| formula | system | theory | remark | result |
|---|---|---|---|---|
| neutral Lu atom interacting with a neutral Hg atom in vacuum | lowest-energy state found, with respect to the isolated atoms | scalar-relativistic PBE0 | not checked against measurements | interaction energy (2.8 Å apart) -0.237 eV |
| neutral Lu atom interacting with a neutral Re atom in vacuum | lowest-energy state found, with respect to the isolated atoms | scalar-relativistic LDA | not checked against measurements; lacks spin-orbit coupling, which matters here | interaction energy (1.1 Å apart) 149.3 eV; interaction energy (1.2 Å apart) 88.64 eV; interaction energy (1.3 Å apart) 52.00 eV; interaction energy (1.4 Å apart) 29.60 eV; interaction energy (1.5 Å apart) 16.01 eV; interaction energy (1.6 Å apart) 7.976 eV |